DFT results

Within r2SCAN+rVV10 shifted to the HSE06 gap, K3Ho2ErSe6 (C2/m) is found to have a refractive index at long wavelengths of 2.28, an electronic permittivity of 5.18, a refractive index at 589 nm of 2.41, a birefringence at long wavelengths of 0.121, a birefringence at 589 nm of 0.165 and a Abbe number of 12. NaCa2HgF8 (Pmmm) was studied in r2SCAN shifted to the HSE06 gap, where its refractive index at long wavelengths equals 1.88, its electronic permittivity equals 3.52, its refractive index at 589 nm equals 1.73, its birefringence at long wavelengths equals 0.515, its birefringence at 589 nm equals 1.543 and its onset of direct absorption at 1 per μm equals 1.31 eV. CsLiBaP2O7 (P21/c) was studied in r2SCAN shifted to the HSE06 gap, where its refractive index at long wavelengths equals 1.59, its electronic permittivity equals 2.51, its refractive index at 589 nm equals 1.60, its birefringence at long wavelengths equals 0.004, its birefringence at 589 nm equals 0.004 and its Abbe number equals 73. IrAsP (P2_1/c) was studied in r2SCAN shifted to the HSE06 gap, where its refractive index at long wavelengths equals 3.89, its electronic permittivity equals 15.1, its refractive index at 589 nm equals 4.86, its birefringence at long wavelengths equals 0.173, its birefringence at 589 nm equals 0.614 and its onset of direct absorption at 1 per μm equals 1.83 eV. Within r2SCAN+rVV10 shifted to the HSE06 gap, CsLi2Br3 (Pbcn) is found to have a refractive index at long wavelengths of 1.69, an electronic permittivity of 2.84, a refractive index at 589 nm of 1.71, a birefringence at long wavelengths of 0.005, a birefringence at 589 nm of 0.005 and a Abbe number of 39. CaCoCl4 (Cmcm) was studied in r2SCAN+U+rVV10 shifted to the HSE06 gap, where its refractive index at long wavelengths equals 1.71, its electronic permittivity equals 2.93, its refractive index at 589 nm equals 1.74, its birefringence at long wavelengths equals 0.034, its birefringence at 589 nm equals 0.037 and its Abbe number equals 40. CsK2CoO2 (I4/mmm) was studied in r2SCAN shifted to the HSE06 gap, where its refractive index at long wavelengths equals 1.92, its electronic permittivity equals 3.68, its refractive index at 589 nm equals 2.04, its birefringence at long wavelengths equals 0.140, its birefringence at 589 nm equals 0.249 and its onset of direct absorption at 1 per μm equals 2.67 eV. Bi(HSeO3)(SeO3) (Cc) was studied in r2SCAN shifted to the HSE06 gap with spin–orbit coupling, where its refractive index at long wavelengths equals 1.99, its electronic permittivity equals 3.96, its refractive index at 589 nm equals 2.05, its birefringence at long wavelengths equals 0.129, its birefringence at 589 nm equals 0.145 and its Abbe number equals 24. Within r2SCAN shifted to the HSE06 gap, RbSO4F (P-1) is found to have a refractive index at long wavelengths of 1.55, an electronic permittivity of 2.41, a refractive index at 589 nm of 1.57, a birefringence at long wavelengths of 0.160, a birefringence at 589 nm of 0.173 and a Abbe number of 61. Within r2SCAN+rVV10 shifted to the HSE06 gap, CmTeCl (P4/nmm) is found to have a refractive index at long wavelengths of 2.93, an electronic permittivity of 8.58, a refractive index at 589 nm of 3.49, a birefringence at long wavelengths of 0.206, a birefringence at 589 nm of 0.355 and an onset of direct absorption at 1 per μm of 1.24 eV. Within r2SCAN+U shifted to the HSE06 gap, Cs4PaU3O12 (Im-3m) is found to have a refractive index at long wavelengths of 2.09, an electronic permittivity of 4.35, a refractive index at 589 nm of 2.14, a Abbe number of 28, an onset of direct absorption at 1 per μm of 4.72 eV and a theoretical onset above band gap of 0.93 eV. Within r2SCAN+rVV10 shifted to the HSE06 gap, Cs2LiCdBr5 (Cmc2_1) is found to have a refractive index at long wavelengths of 1.75, an electronic permittivity of 3.07, a refractive index at 589 nm of 1.79, a birefringence at long wavelengths of 0.027, a birefringence at 589 nm of 0.030 and a Abbe number of 31. Within r2SCAN shifted to the HSE06 gap, RbKCdSn (Amm2) is found to have a refractive index at long wavelengths of 3.30, an electronic permittivity of 10.9, a refractive index at 589 nm of 4.02, a birefringence at long wavelengths of 0.755, a birefringence at 589 nm of 2.473 and an onset of direct absorption at 1 per μm of 0.74 eV. NiPO4 (P2_1/c) was studied in r2SCAN+U shifted to the HSE06 gap, where its refractive index at long wavelengths equals 1.81, its electronic permittivity equals 3.28, its refractive index at 589 nm equals 1.94, its birefringence at long wavelengths equals 0.062, its birefringence at 589 nm equals 0.095 and its Abbe number equals 6.6. LiErO2 (P2_1/c) was studied in r2SCAN shifted to the HSE06 gap, where its refractive index at long wavelengths equals 1.82, its electronic permittivity equals 3.30, its refractive index at 589 nm equals 1.84, its birefringence at long wavelengths equals 0.023, its birefringence at 589 nm equals 0.025 and its Abbe number equals 47. C20H12Ag2O4 (C2/c) was studied in r2SCAN+rVV10 shifted to the HSE06 gap, where its refractive index at long wavelengths equals 1.88, its electronic permittivity equals 3.54, its refractive index at 589 nm equals 1.95, its birefringence at long wavelengths equals 0.342, its birefringence at 589 nm equals 0.396 and its Abbe number equals 18.